DFT results

## orthorhombic PtSi in Pnma
DFT-PBE results
density of states within about 0.4 eV of the Fermi level: 0.255 states/eV per atom

## trigonal ordered W0.375Mo0.625N in P3m1, +1% biaxial strain in the (0001) plane
DFT-PBE results
remark: doubtful: the average over energy may be far from the value at the Fermi level itself, and can even change the other way
density of states within about 0.4 eV of the Fermi level: 0.394 states/eV per atom

## trigonal CdMn2Te3 in P3m1, +1% uniaxial strain along [0001]
DFT-PBE results
density of states within about 0.4 eV of the Fermi level: 0.291 states/eV per atom
largest spin moment on one atom: 4.090 μB
energy relative to the unstrained cell: 0.354 meV/atom
uniaxial stress, positive in tension: 0.492 GPa

## rhombohedral ordered Ta0.625Nb0.375C in R3m, +1.5% uniaxial strain along [0001], other dimensions held
DFT-PBE results
density of states within about 0.4 eV of the Fermi level: 0.349 states/eV per atom
energy relative to the unstrained cell: 4.155 meV/atom
uniaxial stress, positive in tension: 7.920 GPa

## orthorhombic YVAl6 in Cmcm, Amm2 order with 100% unlike pairs
DFT-r2SCAN results
density of states within about 0.4 eV of the Fermi level: 0.390 states/eV per atom

## monoclinic AgCu4As3S4 in Pm, at 8 GPa
PBE+D3(BJ) results
density of states within about 0.4 eV of the Fermi level: 0.257 states/eV per atom

## HfZr2CN2 in C2/m, +1% biaxial strain in the (001) plane, other dimensions held
DFT-PBEsol results
density of states within about 0.4 eV of the Fermi level: 0.278 states/eV per atom
energy relative to the unstrained cell: 4.412 meV/atom
mean in-plane stress, positive in tension: 6.017 GPa

## monoclinic Zr5WN6 in C2/m
optB88-vdW results
density of states within about 0.4 eV of the Fermi level: 0.383 states/eV per atom

## 4Hc-tantalum diselenide in P63mc
r2SCAN+rVV10 results
remark: doubtful
density of states within about 0.4 eV of the Fermi level: 0.627 states/eV per atom

## Ru2IrNiSi8 in R3m
r2SCAN+SOC results
density of states within about 0.4 eV of the Fermi level: 0.366 states/eV per atom

## HfZrNb2O8 in P2, on the lattice of HfZrTi2O8
DFT-PBEsol results
remark: doubtful
density of states within about 0.4 eV of the Fermi level: 0.508 states/eV per atom

## orthorhombic MoGeSi in Pnma, +1.2% biaxial strain in the (001) plane
DFT-PBEsol results
density of states within about 0.4 eV of the Fermi level: 0.122 states/eV per atom
energy relative to the unstrained cell: 4.959 meV/atom
mean in-plane stress, positive in tension: 4.513 GPa